Computed values

DFT (r2SCAN) gives SnSi7Ge3C5 in Cm (remark: doubtful: the cell and its end members may not have kept one structure) an energy of mixing from SnSi7Ge8 and SnSi7C8 in the I-4m2 structure of 462.3 meV/atom.